Simulation summary

[DFT-HSE06] ruthenium atom replacing selenium in a free-standing 2H-MoSe2 monolayer (remark: such sites, shapes and spins missed their lab check): total magnetic moment (spin only) in charge state -1 = 1 μ_B, nearest-neighbour Ru–Mo distance in charge state -1 = 2.32 Å, Bader net charge on ruthenium in charge state -1 = -0.20 e
[HSE06 on r²SCAN geometries] amorphous In-Ga-O with In:Ga = 2:1, O atom (bonded to 2 In and 1 Ga; 3.20 Å from the defect) at an O vacancy holding one H (charge +1; as H on metal; the missing O was bonded to 4 In; nearest metals In at 2.2 Å, In at 2.2 Å, In at 2.4 Å, In at 2.6 Å and In at 3.6 Å) (remark: such values missed their lab check; a learned potential made the glass): C_Q(¹⁷O) = 4.00 MHz